Simulation summary

crystal; space group; system; method; result
NiSe; -; (110) film, about 9 Å thick, with Te for the outermost Se; BLYP; work function 4.1 eV
Sc8Si3Te4Se; R-3m; neutral Te-on-Si antisite, 32-atom cell; r2SCAN+SOC; mean density of states in a window of roughly ±0.4 eV centred on EF 0.404 states/eV per atom